Calculated properties

Compound  Symmetry  Functional  Density of states within about 0.4 eV of the Fermi level [states/eV per atom]
monoclinic Pd8AgZn2  C2/m, no. 12  WC  0.817